{"formula": "Hf1 O2", "sg": "Pca2_1", "case": "Al_i center", "xc": "r2SCAN with HSE06 band edges", "remark": "a lower state may be missing; the host's gap may be too narrow; the carriers probably lie mostly on the host's atoms", "transition level above valence band (+3/+1) [eV]": 4.58, "transition level below conduction band (+3/+1) [eV]": 1.50, "transition level above valence band (+1/-1) [eV]": 4.96, "transition level below conduction band (+1/-1) [eV]": 1.12}
{"formula": "4H-SiC", "case": "Va_Si center, h configuration on the Si sublattice, M(q = 0) = 2 μ_B, M(q = -1) = 3 μ_B, with the q = 0 state metastable", "xc": "DFT-r2SCAN", "remark": "may be a broken-symmetry spin state; this method missed its lab check", "transition level above valence band (0/-1) [eV]": 0.85, "transition level below conduction band (0/-1) [eV]": 1.76}